Computed values

compound	space group	experiment	functional	result
rhombohedral O₆PoW	R-3	-	r²SCAN+U	mass density 7.86 g/cm³; signed distance to the hull of all other phases (positive above) 210 meV per atom
tetragonal Mn₃O₁₆Sc₈Zn	P-4m2	-	HSE06	mass density 4.11 g/cm³
triclinic Cd₂FeO₁₄P₄Ru	P-1	-	r²SCAN+D4	mass density 4.70 g/cm³; signed distance to the hull of all other phases (positive above) 89 meV per atom
orthorhombic CuNaO₂	Cmcm	-	r²SCAN+U	mass density 3.82 g/cm³; signed distance to the hull of all other phases (positive above) 12 meV per atom
TlBa2NbO6	Fm-3m	-	r2SCAN	mass density 7.40 g/cm³; signed distance to the hull of all other phases (positive above) -25 meV per atom; cohesive energy Ec 5.56 eV/atom
Ca2AuC6	P-3m1	-	r2SCAN	mass density 4.55 g/cm³; signed distance to the hull of all other phases (positive above) 20 meV per atom; cohesive energy Ec 6.17 eV/atom; DOS(EF) 0.25 per eV per atom
Pd3SiTe5	P31m	-	r2SCAN	mass density 7.39 g/cm³; signed distance to the hull of all other phases (positive above) 126 meV per atom; cohesive energy Ec 3.38 eV/atom; DOS(EF) 0.36 per eV per atom
cubic N₇Si₄Ta	F-43m	-	r2SCAN	mass density 4.78 g/cm³; signed distance to the hull of all other phases (positive above) 191 meV per atom; cohesive energy Ec 6.10 eV/atom
trigonal Ga₃MnRh₂	P-3m1	-	r2SCAN	mass density 9.35 g/cm³; signed distance to the hull of all other phases (positive above) 67 meV per atom; cohesive energy Ec 4.28 eV/atom; DOS(EF) 0.33 per eV per atom
rhombohedral CCl₂NSc₃	R3m	-	r²SCAN+rVV10	mass density 3.45 g/cm³; signed distance to the hull of all other phases (positive above) 55 meV per atom; cohesive energy Ec 5.90 eV/atom
W3AlSi	P4/nmm	-	r2SCAN	mass density 13.50 g/cm³; signed distance to the hull of all other phases (positive above) 61 meV per atom; cohesive energy Ec 6.53 eV/atom; DOS(EF) 0.36 per eV per atom
stannite Cu₂GeS₄Zn	-	density = 4.354 g/cm³ (stannite, 300 K, X-ray)	r2SCAN	mass density 4.41 g/cm³; signed distance to the hull of all other phases (positive above) -1 meV per atom; cohesive energy Ec 3.68 eV/atom